DFT results

Within rMS-RPBEl, C4H6O2 [P2_1/c, #14] (at 3 GPa) is found to have an orientationally averaged effective hole mass (harmonic average) of 3.704 m₀.

Within r2SCAN meta-GGA, AgHgSI [Pmma, #51] is found to have an orientationally averaged effective hole mass (harmonic average) of 1.276 m₀.

Within DFT (PBEsol), Be2PN3 [Cmc2_1, #36] is found to have an orientationally averaged effective hole mass (harmonic average) of 0.967 m₀.

Ti4IrRh3As4 [P-43m, #215] (in the Hf4IrRh3As4 lattice) was studied in vdW-DF-cx, where its orientationally averaged effective hole mass (harmonic average) equals 0.468 m₀.

Within DFT (PBEsol), PbZrO3 [R-3, #148] (+1% uniaxial deformation along [0001]) (remark: doubtful: it relaxed to a cell whose proportions differ from the given one's by over 8%) is found to have an orientationally averaged effective hole mass (harmonic average) of 1.204 m₀, an energy relative to the unstrained structure of -0.062 meV/atom and a uniaxial stress σ (positive in tension) of 0.092 GPa.

Within r2SCAN meta-GGA, K2MgCl2I2 [I4/mmm, #139] is found to have an orientationally averaged effective hole mass (harmonic average) of 1.139 m₀ and a median of the energy distribution of optical transitions of 8.632 eV.

Within TASK, CuGaSi2O6 [R3, #146] (at 10 GPa) (remark: doubtful) is found to have an orientationally averaged effective hole mass (harmonic average) of 4.740 m₀.

Within TASK, B3Sb2As [P3m1] is found to have an orientationally averaged effective hole mass (harmonic average) of 0.177 m₀.